Computed values

DFT-HSE06 gives Sc incorporated on the In sublattice (ScIn) in bixbyite diindium trioxide (In position of site symmetry C2, charge state 0) a nearest-neighbor Sc–O distance (2 O atoms) of 2.09 Å, a Sc–O stretching force constant for the 2 nearest O neighbors of 3.8 eV/Å², an interatomic distance r(Sc–O) to the 3rd through 4th closest O atoms of 2.15 Å, a radial force constant per pair for the 3rd to 4th shortest Sc–O distances of 2.8 eV/Å², a Sc–O distance (5th to 6th nearest O atoms) of 2.20 Å and a Sc–O stretching force constant for the 5th to 6th nearest O atoms of 1.8 eV/Å².